DD-RSH-CAM gives bromine on the nitrogen site in h-BN a closest bromine–boron distance, charge state +2 of 1.98 Å, an off-center displacement of Br (charge state +2) of 0.93 Å, a closest bromine–boron distance, charge state +1 of 1.98 Å, an off-center displacement of Br (charge state +1) of 1.10 Å, a closest bromine–boron distance, charge state 0 of 2.01 Å and an off-center displacement of Br (charge state 0) of 1.35 Å.